Calculated properties

| crystal | space group | system | theory | result |
|---|---|---|---|---|
| Ag4Mn3O8 | P4_12_12, No. 92 | temperature: 300 | Boltzmann equation in PBEsol | PBEsol-BTE average phonon linewidth normalized by frequency at room temperature 4.05 %; coherence fraction κC/κL at room temperature (PBEsol, BTE) 60.36 % |
| Ba3BiN | R-3m, No. 166 | temperature: 300 | Boltzmann equation in PBEsol | PBEsol-BTE average phonon linewidth normalized by frequency at room temperature 13.13 % |